DFT results

one-shot HSE06 on r2SCAN+rVV10 orbitals and geometries run on unsupported (101) nanosheet comprising 5 cationic layers of t-HfO2 (P42/nmc), O exchanged for NH on both surfaces at 2 per 45 Å² each, indexed to lattice parameters 3.6, 3.6 and 5.2 Å (remark: not checked against measurements; it may have no barrier to the lower form; sensitive to the arrangement of H; only metastable; the k-mesh can miss a band edge) finished: bulk-referenced electron affinity (average of the two surfaces) = 1.06 eV
HSEsol run on hafnon (HfO4Si), vacancy-boron pair (V_O–B_Si), charge-state-specific ground-state geometry (remark: not checked against measurements) finished: V_rel (q = 0) = -5.1 Å^3
LDA run on monoclinic P21/c phase of Hf0.5Zr0.5O2 with 1.56% uncompensated vacancies on the O sublattice, in-plane lattice fixed to the polar phase's (001) plane at +2% biaxial strain, most stable orientation of this phase, one Hf16Zr16O63 special quasirandom structure (remark: not checked against measurements) finished: pseudocubic lattice parameter, shortest axis = 5.090 Å, median of the three pseudocubic lattice parameters = 5.097 Å, long-axis lattice parameter of the pseudocubic cell = 5.301 Å
RPBE on r2SCAN geometries run on WC (tungsten carbide) (P-6m2), interstitial nickel (remark: not checked against measurements) finished: heat of solution of Ni from bulk nickel = 5.44 eV
rev-vdW-DF2 run on elementary step cyclo[C(CHCH)CHCHCHCH]* + O* -> cyclo[C(CHC)CHCHCHCH]* + OH* on the Co(0001) surface (remark: not checked against measurements) finished: reaction energy at infinite separation of the adsorbed species = 0.26 eV
transition-state theory on r2SCAN+rVV10 run on amorphous Al2O3 with 7.2 OH per nm², reaction [C2H3O2]* + Mo(cht)(CO)3 → [C2H3O2]Mo(cht)(CO)2* + CO (Mo(cht)(CO)3 = tricarbonyl(cycloheptatriene)molybdenum) at a full inhibitor layer of acetic acid (bound by AcOH + OH* → C2H3O2* + H2O; 5.4 per nm²), less one molecule per cell,, 1.11 nm² cell, gas at 10 Pa (remark: not checked against measurements; from a constrained structure, not a true saddle; one patch of a glass that a learned potential made; the reference layer relaxed to a lower form; the slab has a lower form; with estimated vibrations) finished: log10(r_net / s⁻¹) per site at 150 °C, competing reactions neglected = -13.6, log10(r_net / s⁻¹) per site at 250 °C, competing reactions neglected = -11.4, log10(r_net / s⁻¹) per site at 350 °C, competing reactions neglected = -9.9
PBEsol ΔSCF on r2SCAN+rVV10 geometries run on clean Mo(110) surface, C atom (bonded to H and 2 C, and to 3 Mo of the surface; one of 2 alike) of intact adsorbed MgCp2, coverage = 0.89/nm2 (remark: its lab check passed, but had no case like this; partly dissociated, with a bond stretched by over 18%) finished: binding energy of the C 1s photoemission line (zero at the Fermi level, calibrated using one measured line) = 284.79 eV
detailed balance with unit sticking on r2SCAN+rVV10//rev-vdW-DF2 run on C2H2 adsorbed on Si-terminated t-MoSi2(112) (remark: the same calculation in rev-vdW-DF2 missed its lab check on binding energies) finished: log10 of the rate constant for desorption in s⁻¹ at 200 °C = -9.5, log10 of the rate constant for desorption in s⁻¹ at 300 °C = -4.8, log10 of the rate constant for desorption in s⁻¹ at 400 °C = -1.5
ωB97M-V//ωB97X-D3(BJ) run on gas-phase ion-pair formation e⁻ + Cu(acac)(PF3) → Cu(PF3)⁺ + acac⁻ + e⁻, acac: acetylacetonato (remark: not checked against measurements) finished: thermodynamic threshold energy at 0 K = 8.12 eV
rev-vdW-DF2 run on CNCO adsorbed on Ru(10-15) (remark: this method missed its lab check) finished: formation energy (gas-phase reference states: CH4, NH3, H2O, H2) = 2.94 eV
harmonic transition-state theory on rev-vdW-DF2 run on AlF2I* → AlFI* + F* on the Al-terminated Al3Ti(110) surface (remark: this method missed its lab check on barriers) finished: log10 kf(200 °C) in s⁻¹ = 6.5, log10 kf(300 °C) in s⁻¹ = 7.6, log10 kf(400 °C) in s⁻¹ = 8.5, log10 kb (s⁻¹ per site, unit coverages) at 300 °C = 11.4, log₁₀ of the surface reaction probability per collision from the gas phase at 300 °C = 0.0
ωB97M-V/SMD//B3LYP-D4 run on B–O cleavage of [B(OH)3-OSiH3]⁻(aq) by HF2⁻(aq) (borosilicate glass cluster model), 3 additional explicit water molecules, 1 M etchant, dissociative pathway (remark: this method missed its lab check; continuum solvation is poor at so high a charge) finished: in vacuo electronic energy contribution to the free energy of activation at 25 °C = 186.1 kJ mol⁻¹, continuum solvation contribution to ΔG‡ at 25 °C = -206.6 kJ mol⁻¹, zero-point energy contribution to the Gibbs free energy of activation at 25 °C = 7.9 kJ mol⁻¹, thermal enthalpy term ΔH‡_therm of the Gibbs energy of activation at 25 °C = -1.6 kJ mol⁻¹, activation entropy term −TΔS‡ at 25 °C = 56.0 kJ mol⁻¹